Calculated properties

Crystal, Symmetry, System, Functional, Result
Y4N2S2Se, C2/m, "(010) surface, 7.6 Å film", GGA-PBEsol, ionization potential 4.43 eV
BaPt3, C2/m, "Ca substituting for Ba (20-fold site), 1 in 9", r²SCAN, density of states within about 0.4 eV of the Fermi level 0.543 states/eV per atom
Ca3AsClBr2, No. 123, "neutral Cl-on-As antisite, 28-atom simulation cell", HSE, computed widest gap near the Fermi level 2.847 eV; computed gap between filled and empty levels 0.000 eV
Ti-Co-Ir compound Ti2CoIr3, No. 166, -, r²SCAN, density 13.71 g/cm³; mean distance to the nearest neighbour 2.573 Å; lattice constant a 5.133 Å; lattice constant c 11.65 Å; mean distance from Co to its 6 nearest neighbours 2.442 Å; mean distance from Ir to its 6 nearest neighbours 2.525 Å